DFT results

Formula & Space group & Method & Remark & Formation energy [eV/atom] & measured \\
\hline
In3V3As8 & Pm & DFT-PBEsol & - & 0.06 & - \\
Co3Ni4Cu & P2/m & optB88-vdW & doubtful: it includes the strain energy of another functional's geometry & 0.05 & - \\
wolframite-type scandium niobate & - & DFT-PBE & doubtful: it includes the strain energy of another functional's geometry & -3.06 & - \\
RbGeI3 & Pm-3m & TPSS & - & -0.91 & - \\
SiCoGe & P-62m & DFT (LDA) & doubtful: it includes the strain energy of another functional's geometry & 0.17 & - \\
Na5Pb2O6 & P-31m & DFT (LDA) & - & -1.37 & - \\
GaInAsBi & Pmm2 & PET-OMat-S (machine-learned potential) & - & -0.07 & - \\
WPtSe2Te2 & P3m1 & rev-vdW-DF2 & - & -0.12 & - \\
Pb3Sn2S2Se3 & R3m & WC & doubtful: it includes the strain energy of another functional's geometry & -0.51 & - \\
Cd5HgS6 & P3m1 & LAK & doubtful: it includes the strain energy of another functional's geometry & -0.77 & - \\
ZrTaCSi & R3m & DFT (r2SCAN) & - & -0.59 & - \\
Ta3W3C2N & P3 & SevenNet-l3i5 (machine-learned potential) & - & -0.34 & - \\
Al3Ge & P63/mmc & DFT (r2SCAN) & - & 0.18 & - \\
NbMoCSi & R3m & SevenNet-l3i5 (machine-learned potential) & - & -0.38 & - \\
SnZrGe2Se8 & Pmm2 & PBE+D3(BJ) & - & -0.36 & - \\
ZrSnS4 & Cmmm & AM05 & - & -0.78 & - \\
Ta2WTiSi4 & Pmm2 & DFT (r2SCAN) & - & -0.24 & - \\
cinnabar-phase mercuric selenide & - & DFT (r2SCAN) & doubtful: it includes the strain energy of another functional's geometry & -0.10 & HgSe (sphalerite, F-43m): formation enthalpy -59.413 kJ/mol (298 K) \\
aluminium tantalate (AlTaO4) & I41md & DFT (r2SCAN) & doubtful: it includes the strain energy of another functional's geometry & -3.21 & - \\
ordered Sn0.25Ge0.125Si0.625 & Pm & DFT (r2SCAN) & - & 0.15 & - \\
ScAl3N4 & Pm-3m & DFT (r2SCAN) & doubtful: it includes the strain energy of another functional's geometry & -1.44 & - \\
Na4BaS2I2 & P4/mmm & DFT-PBE & - & -1.33 & - \\
BaPO2I & Cmcm & DFT-PBEsol & - & -1.94 & - \\
La2LuAlO6 & R-3 & DFT-PBEsol & - & -3.39 & - \\